DFT results

[r²SCAN] monoclinic Sn3Pb3SeTe5 (P2/m), neutral lead-site vacancy (VPb) (next to 2 Se and 4 Te), 24-atom simulation cell: mean outward shift of the defect site's first shell of neighbours = -0.018 Å, largest shift of a host atom = 0.267 Å
[vdW-DF2] monoclinic V2Mo2S5Te3 (Cm), tellurium-site selenium (Se_Te) (site 3 of 3), 1-in-6 replacement (remark: doubtful: it includes the strain energy of another functional's geometry): substitution energy = -1.0 eV
[r2SCAN+SOC] hexagonal Al5GaSrBa4 (P-6m2), neutral barium-site vacancy (VBa) (16-fold site), 44-atom supercell, referenced to the pure elements (remark: doubtful: it includes the strain energy of another functional's geometry): formation energy = 1.5 eV
[PBEsol] monoclinic Ir6RuMnNb4 (C2/m) (remark: doubtful: it relaxed to a cell whose proportions differ from the given one's by over 8%): density of states within about 0.4 eV of the Fermi level = 0.611 states/eV per atom, spin polarisation near the Fermi level = -10.77 %, highest zone-centre vibration of the computed cell = 245.0 cm⁻¹, largest spin moment on one atom = 1.413 μB, energy of mixing from Nb2RuIr3 and Nb2MnIr3 in the Cmmm structure = 1.559 meV/atom
[SG4] tetragonal AgPd7Se2 (I4/mmm), neutral palladium-site vacancy (VPd) (12-fold site), 30-atom simulation cell: density of states within about 0.4 eV of the Fermi level = 0.644 states/eV per atom
[HISS] orthorhombic Zn4CdS5 (Imm2), (010) surface plane, film 9.6 angstroms in thickness: electron affinity = 3.3 eV
[HISS] tetragonal Zr3Te (P4/mmm): calculated band gap = 0.0 eV
[r2SCAN+rVV10] monoclinic CoI3 (C2/m): calculated smallest direct gap = 1.005 eV
[PBEsol] orthorhombic NbKO3 (Amm2), oxygen-site fluorine (FO) (5-fold site), 1-in-24 replacement: calculated widest gap near the Fermi level = 1.621 eV, calculated gap between filled and empty levels = 0.000 eV
[HSE06] tetragonal IrCr3V4 (P4/mmm), vanadium-site zirconium (Zr_V), 1-in-16 replacement (remark: doubtful: it includes the strain energy of another functional's geometry): substitution energy = 1.6 eV
[r²SCAN] Ir10NiPd (I4/mmm): density of states within about 0.4 eV of the Fermi level = 1.055 states/eV per atom, energy of mixing from Ir5Ni and Ir5Pd in the P4/mmm structure = 13.48 meV/atom
[BEEF-vdW] cubic SnBaO3, tin-site lutetium (LuSn), 1-in-8 replacement (remark: doubtful): net spin moment of the cell = 0.002 μB, largest spin moment on one atom = 0.000 μB